DFT results

CaTiF6 (Fm-3m), uniaxially strained by +2% along [110], zero transverse strain by r²SCAN → elastic strain energy 2.078 meV/atom, uniaxial tensile stress (negative in compression) 1.865 GPa
Rb2OsO2F4 (C2/m), applied [010]–[100] shear of +2.25% by r²SCAN+D3(BJ)-ATM → elastic strain energy 0.451 meV/atom, shear stress τ 0.399 GPa
ordered Sn0.125Si0.875 (R3m), -1% (0001) biaxial strain by MS0 → elastic strain energy 3.094 meV/atom, average of the two in-plane principal stresses (tension taken as positive) -2.240 GPa
KBr2 (C2/m), +3% biaxial strain in the (100) plane by r²SCAN → elastic strain energy 2.509 meV/atom, average of the two in-plane principal stresses (tension taken as positive) 0.334 GPa
rhombohedral KNbO3 (R3m), +1.5% uniaxial strain along [1-100], other dimensions held by AM05 → elastic strain energy 1.626 meV/atom, uniaxial tensile stress (negative in compression) 3.055 GPa
RbK3Na4S4 (I4mm), applied [100]–[001] shear of +5.4% by r²SCAN → elastic strain energy 2.905 meV/atom, shear stress τ 0.658 GPa
GeSiC (Imm2), +3% uniaxial strain along [100], other dimensions held by HSE → elastic strain energy 11.86 meV/atom, uniaxial tensile stress (negative in compression) 8.695 GPa
Sc2Te2Se (Cc), applied [010]–[001] shear of +1.5% by r²SCAN → elastic strain energy 0.726 meV/atom, shear stress τ 0.546 GPa
Bi2OS2 (Ibam), +4.5% shear strain between [100] and [001] by r²SCAN+D3(BJ) → elastic strain energy 2.398 meV/atom, shear stress τ 0.988 GPa
delafossite CuAlO2 (R-3m), -3% (11-20) biaxial strain by r²SCAN → elastic strain energy 31.16 meV/atom, average of the two in-plane principal stresses (tension taken as positive) -17.17 GPa
In3AlPAs3 (R3m), -3% uniaxial strain parallel to [1-100] by GGA-PBEsol → elastic strain energy 6.106 meV/atom, uniaxial tensile stress (negative in compression) -2.447 GPa
In4NPAs2 (R3m), -1% uniaxial strain along [1-100] by SevenNet-0 (machine-learned potential) → elastic strain energy 0.439 meV/atom, uniaxial tensile stress (negative in compression) -0.558 GPa
SnCd4Se5 (I-4), +3% (001) biaxial strain by LDA → elastic strain energy 4.794 meV/atom, average of the two in-plane principal stresses (tension taken as positive) 0.851 GPa
rock-salt ZnO (Fm-3m), uniaxially strained by +1.5% along [001], zero transverse strain by SCAN+rVV10 → elastic strain energy 1.746 meV/atom, uniaxial tensile stress (negative in compression) 3.648 GPa
zinc-blende GaSb, +3% (110) biaxial strain by r²SCAN+D4 → elastic strain energy 18.55 meV/atom, average of the two in-plane principal stresses (tension taken as positive) 3.285 GPa
Cs2SeI4 (I4/mmm), +1.2% (001) biaxial strain by optB88-vdW → elastic strain energy 0.772 meV/atom, average of the two in-plane principal stresses (tension taken as positive) 0.208 GPa
AgInSn2 (P4/mmm), applied [100]–[001] shear of +4.5% by TM (remark: doubtful) → elastic strain energy 1.131 meV/atom
MoSi2-type Au2Al (I4/mmm), +3% (110) biaxial strain by GGA-PBEsol (remark: doubtful) → elastic strain energy 13.87 meV/atom
Ca4PCl5 (C2/m), +1% uniaxial strain parallel to [100] by MACE-MPA-0 (machine-learned potential) → elastic strain energy 0.474 meV/atom, uniaxial tensile stress (negative in compression) 0.520 GPa
Be2SnSiAs4 (I-4), -1.6% (110) biaxial strain by vdW-DF-cx → elastic strain energy 5.448 meV/atom, average of the two in-plane principal stresses (tension taken as positive) -2.650 GPa
Be2SnGeP4 (I-4), -0.5% (001) biaxial strain by PET-OMat-S+D3(BJ) (machine-learned potential) → elastic strain energy 0.407 meV/atom, average of the two in-plane principal stresses (tension taken as positive) -0.730 GPa
MgO (Fm-3m), applied [001]–[110] shear of +4.5% by AM05 → elastic strain energy 8.644 meV/atom, shear stress τ 6.566 GPa
In3GaSbAs3 (Amm2), +2.4% (100) biaxial strain by r²SCAN → elastic strain energy 10.82 meV/atom, average of the two in-plane principal stresses (tension taken as positive) 2.514 GPa
Ir6Zn3ZrAl2 (Immm), -0.75% (100) biaxial strain by PET-OMat-S (machine-learned potential) → elastic strain energy 1.955 meV/atom, average of the two in-plane principal stresses (tension taken as positive) -2.927 GPa
In2AlP2As (I-4m2), +0.8% (001) biaxial strain by LDA → elastic strain energy 0.937 meV/atom, average of the two in-plane principal stresses (tension taken as positive) 0.765 GPa
Al4CO4 (Cmc21), +0.75% uniaxial strain along [001] by r²SCAN → elastic strain energy 0.359 meV/atom, uniaxial tensile stress (negative in compression) 1.247 GPa
ordered Ge0.375Si0.625 (P-4m2), +1.2% (110) biaxial strain by r²SCAN → elastic strain energy 3.009 meV/atom, average of the two in-plane principal stresses (tension taken as positive) 1.958 GPa
zinc-blende InP, applied [110]–[001] shear of +2.4% by PET-OMAD-S (machine-learned potential) → elastic strain energy 2.028 meV/atom, shear stress τ 1.045 GPa
atokite (Pd3Sn), +2.4% (001) biaxial strain by vdW-DF2 → elastic strain energy 7.399 meV/atom, average of the two in-plane principal stresses (tension taken as positive) 2.714 GPa
ScAlCO (P6_3mc), +0.8% uniaxial strain parallel to [1-100] by GGA-PBEsol → elastic strain energy 0.658 meV/atom, uniaxial tensile stress (negative in compression) 2.439 GPa
Ga3AlP2Sb2 (Cmm2), +4.5% uniaxial strain parallel to [001] by GGA-PBEsol → elastic strain energy 11.35 meV/atom, uniaxial tensile stress (negative in compression) 3.521 GPa
Ba2Mg2SeS3 (Pmm2), -1% uniaxial strain along [001] by GGA-PBEsol → elastic strain energy 0.668 meV/atom, uniaxial tensile stress (negative in compression) -0.846 GPa